Calculated properties

Cd4Te3Se (R3m) was studied in PBEsol, where its ρ_calc equals 7.272 g/cm³, its average nearest-neighbor distance equals 2.870 angstrom, its a equals 8.391 angstrom, its unit-cell edge length c equals 10.24 angstrom and its average distance from the Cd site to its 6 nearest neighbors equals 2.968 angstrom.

Within r²SCAN, ScNbO4 (P2_1) (remark: doubtful: it includes the strain energy of another functional's geometry) is found to have an E_form of -3.4 eV per atom.

Within PBE, ScAu2CrO4 (P-3m1) is found to have an effective mass of electrons of 0.85 mₑ.

Within non-SCC DFTB (tight binding), quartz (SiO2) (P3_221) (+2% biaxial strain in the (0001) plane, other dimensions held) is found to have a min. optical phonon freq. at Γ (imag. as negative) of 96.38 cm⁻¹.